| Compound | Symmetry | System | Functional | Remark | Computed band gap [eV] | measured |
|---|---|---|---|---|---|---|
| Co4IrZr | F-43m, no. 216 | - | PBEsol+SOC | - | 0.00 | - |
| cubic mercury telluride | F-43m, no. 216 | (110) biaxial strain, ε = -2% | B1WC | doubtful: the k-mesh, or the interpolation on it, may be too coarse | 0.34 | unstrained HgTe (zincblende, F-43m): band gap 0.0 eV (298 K, zero-gap, direct) |
| NiCu3V12 | I4/mmm, no. 139 | - | HSE12s | - | 0.00 | - |
| SPF3 | Pnma | - | vdW-DF-cx | - | 3.22 | - |
| Bi3InTl2 | P4/mmm, no. 123 | - | LDA (VWN) | - | 0.00 | - |
| Al5Ni3PtIr | P4mm, no. 99 | (001) biaxial strain, ε = -1.2% | r2SCAN meta-GGA | - | 0.00 | - |
| Pb2FeTiO6 | Fm-3m, no. 225 | - | DFT (PBEsol) | - | 0.00 | - |
| Bi2SO5 | Cm, no. 8 | under 5 GPa pressure | CAM-B3LYP | - | 6.07 | - |